Compound	Space group	Case	Functional	Remark	Valence band maximum below the vacuum level [eV]	experiment
SnO₂ (stannic oxide)	Fd3̄m, #227	(001)-oriented surface, film 6.7 angstroms in thickness	r²SCAN	-	6.5	SnO2 (P42/mnm): ionisation energy = 7.9 eV (valence band maximum relative to vacuum)
(001) pyroxene-type BiGaO₃ surface	-	film 19.8 angstroms in thickness	HISS	-	5.9	-
(110) alpha-lithium magnesium nitride surface	F4̄3m, #216	film 8.8 angstroms in thickness	LDA	-	4.4	-
(010) NaBH₃ surface	P1̄, #2	film 12.7 angstroms in thickness	LDA	-	5.0	-
wurtzite GaP	P63mc	(11-20) surface, 3.8 Å film	r²SCAN	-	6.0	GaP (F-43m): ionisation energy = 5.86 eV
In2Te3	P1	sheet, 2 layers	HSE06+D3(BJ)	doubtful	5.7	-
(112̄0) MgCd₂ZnS₄ surface	R3m, #160	film 8.0 angstroms in thickness	WC	-	6.1	-
In₂TeS	-	2D form	HSE06	doubtful	6.2	-
(112̄0) BaGeOsO₆ surface	P312, #149	film 7.7 angstroms in thickness	r²SCAN	-	5.8	-
In₂TeSe	P3̄m1, #164	2D form, 1-layer	PBEsol+D3(BJ)	doubtful	5.4	-
(110) BaSrSi surface	F4̄3m, #216	film 5.5 angstroms in thickness	LDA	-	1.8	-
CdHfF₆	-	(001) slab, approx. thickness 8 Å, Br instead of the outermost F	r²SCAN	-	8.0	-
(110) LaGaSe₂ surface	Pmc2₁, #26	film 10.2 angstroms in thickness	HSE06	-	4.6	-
Zr₂TiS₃Se₃	Cm, #8	2D form, layer count 2	r²SCAN+rVV10+SOC	-	5.9	-
(100) β-RbCrCl₃ surface	C2/m, #12	film 18.0 angstroms in thickness	AM05	not the ground state	3.3	-
(010) In₂Ga₃P₄As surface	Cm, #8	film 6.0 angstroms in thickness	PBEsol	-	5.2	-